First-principles data

* bare Mo(110) as against amorphous Ta2O5 with 4.7 × 10¹⁴ OH/cm², initial uptake of bis(cyclopentadienyl)dihydridomolybdenum with no inhibitor, precursor at 10 Pa: transition-state theory on rev-vdW-DF2//r²SCAN+rVV10 (no better than guessing on published processes) (remark: this method missed its lab check on sticking probabilities; first steps on ideal surfaces, not a film's selectivity; one patch of a glass that a learned potential made; the slab has a lower form; this approach missed its lab check on selectivity; uptake on Mo(110) may be too high; uptake on Ta2O5 may be too low) lg of the substrate-to-substrate uptake rate ratio, Mo(110) divided by Ta2O5, T = 150 °C 7.8, lg of the substrate-to-substrate uptake rate ratio, Mo(110) divided by Ta2O5, T = 250 °C 7.3, lg of the substrate-to-substrate uptake rate ratio, Mo(110) divided by Ta2O5, T = 350 °C 6.9